{"formula": "Li6BiSb", "sg": "C2/m", "xc": "DFT-PBEsol", "atomic volume [Å^3/atom]": 20}
{"formula": "Y3NiAl3Ge2", "sg": "P31m, #157", "case": "neutral yttrium vacancy, 27-site supercell, all Δμ = 0 relative to the elemental phases", "xc": "MS-B86bl", "remark": "doubtful: it includes the strain energy of another functional's geometry", "ΔEf [eV]": 3.1}
{"formula": "ZnSnPAs", "sg": "I2_12_12_1, #24", "case": "beryllium atom occupying a zinc lattice site, 1 of 8 replaced", "xc": "HSE12", "calculated widest gap in the density of states around EF [eV]": 1.535, "calculated HOMO-LUMO gap [eV]": 1.535}
{"formula": "CsLaTe2(11-20) slab", "sg": "R3m, #160", "case": "thickness t = 4.7 Å", "xc": "HISS", "remark": "doubtful: it includes the strain energy of another functional's geometry", "surface energy per unit area [J m⁻²]": 0.3}
{"formula": "Zr2Si", "sg": "I4/mcm, #140", "case": "rhenium atom occupying a silicon lattice site, Re doping level: 12.5%", "xc": "DFT (r2SCAN)", "lattice parameter along the a axis [Å]": 6.596, "c-axis lattice parameter [Å]": 5.390, "mean distance between the dopant and its 10 nearest neighbours [Å]": 2.796, "volume change per atom [%]": 0.735}
{"formula": "Ca2Y4HfTiP8", "sg": "C2/m, #12", "xc": "GAM", "E_form [eV atom⁻¹]": -0.8}
{"formula": "K2CaMgAs2", "sg": "P-4m2, #115", "case": "tin atom occupying an arsenic lattice site, 1 of 8 replaced", "xc": "PBEsol+D3", "remark": "doubtful: it includes the strain energy of another functional's geometry", "substitution energy [eV]": 2.1}
{"formula": "pseudobrookite-type Al2TiO5", "case": "arsenic atom occupying an aluminum lattice site, 1 of 12 replaced", "xc": "hybrid DFT (HSE06)", "substitution energy [eV]": 6.9}
{"formula": "CaAgCuSi2(100) slab", "sg": "I-4m2, #119", "case": "thickness t = 6.2 Å", "xc": "DFT (r2SCAN)", "average distance from each atom to its closest neighbor [Å]": 2.514, "slab thickness between the outermost nuclei [Å]": 4.578, "smallest interatomic separation [Å]": 2.302}
{"formula": "IrRhNi2Al4", "case": "(11-20) film, ~8 Å thick ({110} of the parent cubic lattice), outermost Al replaced by Ag", "xc": "N12", "E_vac − EF [eV]": 4.4}
{"formula": "LaAuIn5", "sg": "P4/mmm, #123", "case": "cadmium atom occupying an indium lattice site (12-fold site), 1 of 20 replaced", "xc": "SG4", "DOS within ~0.4 eV of EF [states/eV per atom]": 0.444}
{"formula": "wurtzite MgTe", "sg": "P63mc", "case": "Ir substituting for Mg, 6.25% Ir", "xc": "MN15-L", "total spin moment ms of the cell [Bohr magnetons]": 3, "maximum atom-resolved spin moment [Bohr magnetons]": 1.670}
{"formula": "ZrTiN(100) slab", "sg": "Pmn2_1, #31", "case": "thickness t = 4.7 Å", "xc": "DFT (r2SCAN)", "surface energy per unit area [J m⁻²]": 2.4}
{"formula": "Pt2SSe2Te", "sg": "P2_1, #4", "case": "sheet, layer count 2", "xc": "mTASK", "remark": "doubtful", "electron affinity χ [eV]": 4.0}
{"formula": "Sr3MgCu3", "sg": "P2_1/m, #11", "case": "neutral copper vacancy (9-fold site), supercell of 28 atoms", "xc": "SG4", "DOS within ~0.4 eV of EF [states/eV per atom]": 0.622}
{"formula": "UIrSi3", "sg": "I4mm, #107", "case": "platinum atom occupying an iridium lattice site, 1 of 5 replaced", "xc": "DFT-PBEsol", "DOS within ~0.4 eV of EF [states/eV per atom]": 1.371, "spin polarization near the Fermi level [%]": 65.65, "total spin moment ms of the cell [Bohr magnetons]": 10.64, "maximum atom-resolved spin moment [Bohr magnetons]": 2.003}
{"formula": "CaCo2As2", "sg": "Cmme, #67", "case": "strontium atom occupying a calcium lattice site, 1 of 6 replaced", "xc": "DFT-PBEsol", "lattice parameter along the a axis [Å]": 5.747, "b-axis length [Å]": 5.753, "c-axis lattice parameter [Å]": 9.379, "mean distance between the dopant and its 18 nearest neighbours [Å]": 3.166, "volume change per atom [%]": 1.032}
{"formula": "AlB4N5", "sg": "I-4, #82", "case": "lead atom occupying an aluminum lattice site, 1 of 4 replaced", "xc": "rMGGAC", "total spin moment ms of the cell [Bohr magnetons]": 1.002, "maximum atom-resolved spin moment [Bohr magnetons]": 0.210}
{"formula": "V2MoTe6", "sg": "C2/m, #12", "xc": "r²SCAN+rVV10", "DOS within ~0.2 eV of EF [states/eV per atom]": 0.347}
{"formula": "NbSn2S6", "sg": "R-3, #148", "case": "neutral tin interstitial, supercell of 36 atoms", "xc": "rVV10", "DOS within ~0.4 eV of EF [states/eV per atom]": 0.305}
{"formula": "Mg2CuNiGe2(010) slab", "sg": "Ibam, #72", "case": "thickness t = 6.2 Å", "xc": "hybrid DFT (HSE06)", "calculated band gap [eV]": 0.0}
{"formula": "Ti2AgAl3", "sg": "R-3m, #166", "case": "silicon atom occupying an aluminum lattice site, 1 of 12 replaced", "xc": "DFT (LDA)", "remark": "doubtful: it includes the strain energy of another functional's geometry", "substitution energy [eV]": -0.3}
{"formula": "BaLa2Ru6Sb6", "sg": "Fmmm, #69", "xc": "PET-OMAD-S (machine-learned potential)", "atomic volume [Å^3/atom]": 22}
{"formula": "MgBeSn2As4(100) slab", "sg": "I-4, #82", "case": "thickness t = 14.4 Å", "xc": "vdW-DF2", "ionization potential [eV]": 4.9}